DFT results

RPBE ΔSCF on r²SCAN+rVV10 geometries predicts that a surface Ni atom (bonded to 5 Si, and to Al of the adsorbate; 0.1 Å below the adsorbate-free surface's top heavy atom) beside reacted AlMe3 (split into C2H6Al (on Ni and Si) and CH3 (on Si)) on NiSi(010) (clean surface, Pnma indexing, b = shortest axis) (coverage = 0.89/nm2) (remark: its lab check passed, but had no case like this; the thin slab distorts; the surface is metastable, as it has a lower form; other products may be lower) has a core-level Ni 2p3/2 binding-energy shift (relative to the substrate's own line) of -0.57 eV.